Within GGA-PBEsol, a (100)-oriented surface of BaPdSi3 in I4mm (film thickness 6.6 Å) is found to have a workfunction of 3.7 eV.
The (100) surface of Al5P2As3 in C2 (4.4 Å film) was studied in r²SCAN+D4, where its ionization potential (IP) equals 5.0 eV.